DFT results

C5H8Te3 (C2/c, #15)
functional: DFT (LDA)
electron effective mass: 0.97 m₀

MgPb2S2Se (I4mm)
functional: DFT-r2SCAN
remark: doubtful
electron effective mass: 0.20 m₀

Mg5TeSe4 (Immm, #71)
functional: TASK
remark: doubtful
electron effective mass: 0.34 m₀

potassium thioarsenate (K3AsS4) (I-42m, #121)
functional: TASK
electron effective mass: 2.82 m₀

n-butane (C4H10), pressurized to 4 GPa
functional: GLLB-SC
electron effective mass: 1.92 m₀

Cd5ZnSTe5 (Pmm2, #25)
functional: DFT-PBEsol
electron effective mass: 0.06 m₀

tetragonal CHN (I4mm, #107), pressurized to 3 GPa
functional: r2SCAN+D3(BJ)
electron effective mass: 1.18 m₀

BeAg2TiTe4 (Ama2)
functional: DFT-r2SCAN
electron effective mass: 0.74 m₀

CH7N3O3 (P21/c, #14)
functional: DFT-r2SCAN
remark: doubtful
electron effective mass: 8.91 m₀

tetragonal strontium stannate (I4/mcm, #140), uniaxial strain ∥ [110]: -3.6%
functional: DFT-PBEsol
electron effective mass: 0.30 m₀

C6H16Al2Cl4N2 (P-1, #2), pressurized to 1.5 GPa
functional: rev-vdW-DF2
electron effective mass: 0.93 m₀

Mg6S4SeTe (Cm, #8)
functional: r2SCAN+rVV10
electron effective mass: 0.26 m₀